{"formula": "calcium magnesium dioxide (CaMgO₂)", "sg": "P4/nmm, #129", "xc": "PBEsol+D3(BJ)", "E_form [eV/atom]": -2.86}
{"formula": "LiNi₂IO₆", "sg": "R3, #146", "xc": "HSE06", "E_form [eV/atom]": -1.08}